Simulation summary

Cs2 F6 K1 Zn1 [Fm-3m, cubic] by r²SCAN => mean Bader charge (Cs) 0.92 e, mean Bader charge (K) 0.89 e, mean Bader charge (Zn) 1.70 e, mean Bader charge (F) -0.74 e
In4 Ni1 Ru1 Sr2 [Amm2, orthorhombic] by r²SCAN => mean Bader charge (Sr) 1.33 e, mean Bader charge (Ni) -0.76 e, mean Bader charge (Ru) -1.07 e, mean Bader charge (In) -0.21 e
Cu3P8S6Cl3 [Pnma] by r²SCAN => mean Bader charge (Cu) 0.55 e, mean Bader charge (P) 0.49 e, mean Bader charge (S) -0.60 e, mean Bader charge (Cl) -0.64 e
Ce1 K4 O12 Pu3 [C2/m, monoclinic] by r2SCAN+U => mean Bader charge (K) 0.85 e, mean Bader charge (Ce) 2.40 e, mean Bader charge (Pu) 2.65 e, mean Bader charge (O) -1.15 e
Pa2N3Cl [C2/m] by r2SCAN+rVV10 => mean Bader charge (Pa) 2.61 e, mean Bader charge (N) -1.50 e, mean Bader charge (Cl) -0.72 e
TcC5O5Br [Pnma] by r2SCAN+rVV10 => mean Bader charge (Tc) 1.25 e, mean Bader charge (C) 1.04 e, mean Bader charge (O) -1.17 e, mean Bader charge (Br) -0.56 e
Ca3Pd2Cu [Pnma] by r²SCAN => mean Bader charge (Ca) 1.33 e, mean Bader charge (Pd) -1.67 e, mean Bader charge (Cu) -0.63 e
Ti5AgZn4 [P4/mmm] by r²SCAN => mean Bader charge (Ti) 1.02 e, mean Bader charge (Ag) -0.99 e, mean Bader charge (Zn) -1.03 e
half-Heusler GdPtSb by r²SCAN => mean Bader charge (Gd) 1.63 e, mean Bader charge (Pt) -1.37 e, mean Bader charge (Sb) -0.26 e
Ag1 Cr1 Sr1 Te3 [P2_1/m, monoclinic] by r2SCAN+rVV10 => mean Bader charge (Ag) 0.02 e, mean Bader charge (Sr) 1.47 e, mean Bader charge (Cr) 1.04 e, mean Bader charge (Te) -0.84 e
Co8 V1 [I4/mmm, tetragonal] by r²SCAN => mean Bader charge (V) 1.03 e, mean Bader charge (Co) -0.13 e
Na2PbTeO6 [Pnn2] by r²SCAN => mean Bader charge (Na) 0.88 e, mean Bader charge (Pb) 2.16 e, mean Bader charge (Te) 3.39 e, mean Bader charge (O) -1.22 e
Ga2 Ir1 La1 Ni1 [P4/nmm, tetragonal] by r²SCAN => mean Bader charge (La) 1.58 e, mean Bader charge (Ni) -0.71 e, mean Bader charge (Ir) -1.04 e, mean Bader charge (Ga) 0.08 e
Al14 Ni1 [P4_2/mnm, tetragonal] by r²SCAN => mean Bader charge (Ni) -1.83 e, mean Bader charge (Al) 0.13 e
P1 Sb1 Sr2 Zn1 [P2_1/m, monoclinic] by r2SCAN+rVV10 => mean Bader charge (Sr) 1.44 e, mean Bader charge (Zn) 0.15 e, mean Bader charge (Sb) -1.36 e, mean Bader charge (P) -1.67 e
Y2FeAuC [P4/mmm] by r²SCAN => mean Bader charge (Y) 1.76 e, mean Bader charge (Fe) 0.10 e, mean Bader charge (Au) -1.75 e, mean Bader charge (C) -1.88 e